Calculated properties

SnSSe (Se-Sn-S from the bottom) on ZrSe₂ bilayer with the top layer displaced halfway from the AbC AcB toward the AbC BaC stacking, stacking written from the bottom layer up, anion sites capitalized, lattice mismatch fully accommodated by strain by optB86b-vdW (remark: not checked against measurements; sensitive to the choice of valence shells) => stacking energy with respect to AbC AcB 24.12 meV per unit cell, distance from the top atomic plane of the lower layer to the bottom atomic plane of the upper layer 3.149 Å